With r2SCAN, we obtain for a symmetric Σ7 (321)[-111] tilt grain boundary in RuAl (CsCl structure) decorated with Si on Ru sites (boundary loaded with 3.0 solute atoms per nm²) (remark: the solute changed the boundary's structure) a min. Si-Ru interatomic distance, d_min of 2.26 Å, a min. Si-Al interatomic distance, d_min of 2.55 Å, a Bader charge of the Si solute of 0.30 e and an expansion normal to the boundary relative to the clean boundary of -0.04 Å.